Crystal & Case & Method & Remark & Result \\
\hline
Σ3 [1-10] (110)/(114) asymmetrical tilt grain boundary in bcc tantalum & - & PBEsol + Landauer transport & the same calculation in r2SCAN missed its lab check; may depend on the cell's size & RA product 1.12 fΩ m²; mean electron reflection probability for incidence from the (110) grain 66.2 %; mean electron reflection probability for incidence from the (114) grain 67.2 %; Landauer–Büttiker conductance per unit area 0.5935 ×10¹⁵ S/m² \\
zinc-blende AlAs & nitrogen replacing arsenic (N_As), defect conc. 1E20/cm³, charge 0 & PBEsol (partly with r2SCAN force constants) + T-matrix and Boltzmann transport & the same calculation in r2SCAN missed its lab check & lattice thermal conductivity at room temperature with defect scattering from the mass difference only 47.5 W/(m K); lattice thermal conductivity κ_L at room temperature including only the force-constant perturbation of the defect 45.3 W/(m K) \\